DFT results

DFT-PBE run on V2O5 in Cmmm, cell parameters taken from Ta2O5 finished: min. optical phonon freq. at Γ (imag. as negative) = -660.3 cm^-1
DFT-PBEsol run on Al3P2As in P3m1, cell parameters taken from Ga3P2As finished: min. optical phonon freq. at Γ (imag. as negative) = 73.45 cm^-1